Simulation summary

SnSb2S2Te2 [R-3m], (10-11) surface, 3.5 Å film / DFT-LDA / density of states N(E) averaged over approximately EF ± 0.2 eV 0.226 states/eV per atom
Al2ZrSrGe2 [Imm2, #44] / PET-OMAD-S (machine-learned potential) / polycrystalline shear modulus in the Voigt-Reuss-Hill approximation 29.88 GPa / Hill Young's modulus EH 79.29 GPa / Poisson's ratio (Hill) 0.327 / polycrystalline longitudinal elastic wave velocity vl 4.792 km/s / S-wave velocity of the polycrystalline material 2.430 km/s / Debye temperature from elastic wave velocities 295.4 K
Rb2BiAsO6 [Fm-3m] / revPBE / formation energy per atom -0.9 eV atom⁻¹
Sn2GeSiC2N8 [Pm, #6] / DFT (PBE) / mean Si–neighbor distance (4 nearest neighbors) 1.759 Å / mean C–neighbor distance (4 nearest neighbors) 1.588 Å
AlGaCu2O4 [Pnnm, #58], (0 0 1) surface, film thickness 4.4 Å / HSEsol / IP 5.6 eV
SnPbNF [Pmm2, #25], free-standing 2D crystal, 3 monolayers / rev-vdW-DF2 / density of states N(E) averaged over approximately EF ± 0.2 eV 0.276 states/eV per atom
Zn3MgS3Se [Cm, #8] / HSE06+D3(BJ) / calculated direct gap Eg,dir 3.198 eV
eta2-CuAl, silicon incorporated on the aluminum sublattice (SiAl) (next to 6 Al and 6 Cu), 1 out of 15 / DFT (PBEsol) / density of states N(E) averaged over approximately EF ± 0.4 eV 0.208 states/eV per atom
Ga2TeSe [R3m, #160], free-standing 2D crystal, 2 monolayers / DFT (r2SCAN) (remark: doubtful) / IP 5.0 eV
K2PbSiTe4 [C2/m], Al substituting for Si, 16.7% Al / DFT (PBE) / a-axis lattice constant 16.82 Å / lattice constant b 4.216 Å / length of lattice vector c 7.916 Å / average distance from the dopant site to its 6 nearest neighbors 2.870 Å / per-atom volume change ΔV/V0 0.034 %
Nb3B2 [P4/mbm], W substituting for Nb (6-fold site), 1 in 18 / DFT (r2SCAN) / a-axis lattice constant 6.192 Å / length of lattice vector c 3.286 Å / average distance from the dopant site to its 6 nearest neighbors 2.442 Å / per-atom volume change ΔV/V0 -0.576 %
SnGe3Si8 [P1, #1], neutral oxygen interstitial (O_i), 24-atom cell, μi = μi(pure element) / DFT (PBE) / defect formation enthalpy ΔHf -2.5 eV
PbMgSSe [R3m, #160], (11-20) surface, film thickness 6.1 Å / DFT-LDA (remark: doubtful: it includes the strain energy of another functional's geometry) / E_surf 0.8 J/m²
SnTi2CdO6 [R3, #146], vanadium incorporated on the tin sublattice, 1 out of 4 / DFT (PBE) (remark: doubtful: it includes the strain energy of another functional's geometry) / energy of substitution -1.2 eV
Sn2CuAu [P-3m1, #164], (11-20) surface, film thickness 4.3 Å / DFT (PBE) / density of states N(E) averaged over approximately EF ± 0.2 eV 0.601 states/eV per atom
AlGaIn2N4 [P3m1, #156], (11-20) surface, film thickness 6.7 Å / DFT (PBE) / E_surf 1.2 J/m²
BiSi2NbO8 [I-4m2, #119] / DFT (PBEsol) / V/N 12 Å³/atom
Ga2Al3InN6 [Pm, #6] / PET-MAD-S 1.6 (machine-learned potential) / energy of mixing ΔE_mix (reference states: InGa5N6 and InAl5N6, both in space group Pm) -5.114 meV atom⁻¹
Ni3LiNa2O6 [P-1, #2], (0 0 1) surface, film thickness 18.6 Å / DFT (r2SCAN) / total magnetic moment per atom 0.2 Bohr magnetons per atom
rock-salt lead monotelluride [Fm-3m, #225], (1 1 0) surface, film thickness 13.6 Å / PBE0@PBE / calculated direct gap Eg,dir 1.836 eV; vs expt.: bulk PbTe (rocksalt, Fm-3m): smallest direct gap = 0.32 eV (300 K, direct)
TiHfSi4 [F222, #22], tungsten incorporated on the hafnium sublattice (WHf), 1 out of 6 / DFT (r2SCAN) / density of states N(E) averaged over approximately EF ± 0.4 eV 0.288 states/eV per atom
Pt2GeSi [Pmn2_1, #31], (1 0 0) surface, film thickness 7.2 Å / DFT-LDA / average nearest-neighbour interatomic distance 2.387 Å / slab thickness d between the centres of the outermost atoms 5.800 Å / shortest interatomic distance 2.324 Å
GeSi2N4 [Pm, #6] / PET-MAD-S 1.6 (machine-learned potential) / formation energy per atom -0.9 eV atom⁻¹
Zr2CN [P4/nmm], (100) surface, 8.2 Å film / DFT (PBEsol) / E_surf 3.2 J/m²
RuTi [R-3m, #166] / DFT (PBEsol) / c-axis resistivity–mean free path product 14.55 10⁻¹⁶ Ω m²
Ga2PN [P-4m2] / PET-OMat-S (machine-learned potential) / V/N 16 Å³/atom
PdZnAl4 [I222], under -1.2% of biaxial strain in the (100) plane / PW91 / density of states N(E) averaged over approximately EF ± 0.4 eV 0.349 states/eV per atom
Pd2GeSi [P2_1, #4], (1 0 0) surface, film thickness 14.8 Å / RPBE / vacuum work function 4.4 eV
rutile germanium(IV) oxide [P4_2/mnm, #136], (1 0 0) surface, film thickness 20.1 Å / DFT-LDA / EA 6.3 eV
Pt4Se4Te3S [P3m1, #156] / PBE+D3(BJ) / crystallographic density Dx 9.891 g/cc / average nearest-neighbour interatomic distance 2.536 Å / a-axis lattice constant 7.709 Å / length of lattice vector c 4.929 Å / mean Te–neighbor distance (3 nearest neighbors) 2.657 Å / mean S–neighbor distance (3 nearest neighbors) 2.419 Å
In2AlGaSb4 [P-42m] / PET-MAD-S 1.6+D3(BJ) (machine-learned potential) / energy of mixing ΔE_mix (reference states: InAlSb2 and InGaSb2, both in space group P-4m2) 1.773 meV atom⁻¹
rutile vanadium(IV) oxide / DFT-LDA / density of states N(E) averaged over approximately EF ± 0.2 eV 0.538 states/eV per atom / spin polarization ratio near the Fermi energy 85.54 % / largest local spin magnetic moment μ_spin 1.120 μB